Computed values

When randomly placed W atoms on Ta sites in Ta2N (P-3m1) (3.0 per 100 lattice sites, or 5% of the Ta sites) is calculated with PBEsol, the minimum interatomic distance r_min for W-W pairs is 2.98 Å, the shortest W–N distance is 2.14 Å, the shortest W–Ta distance is 2.90 Å, the minimum interatomic distance r_min for N-N pairs is 3.02 Å, the shortest N–Ta distance is 2.12 Å and the minimum interatomic distance r_min for Ta-Ta pairs is 2.91 Å. We ran PBEsol on randomly placed W vacancies in WC (P-6m2) (2.9 per 100 lattice sites, or 6% of the W sites) and found that its minimum interatomic distance r_min for W-W pairs is 2.79 Å, its shortest W–C distance is 2.09 Å and its minimum interatomic distance r_min for C-C pairs is 2.60 Å.